Calculated properties

Al1 Li2 Pd1 (F-43m)
functional: RPBE
remark: not checked against measurements
ballistic-limit conductance per cross-sectional area, current crossing the (001) plane: 0.907 ×10¹⁵ S/m²
ballistic-limit conductance per cross-sectional area, current crossing the (110) plane: 0.858 ×10¹⁵ S/m²
ballistic-limit conductance per cross-sectional area, current crossing the (111) plane: 0.879 ×10¹⁵ S/m²
mean ballistic G/A, averaged over all planes: 0.880 ×10¹⁵ S/m²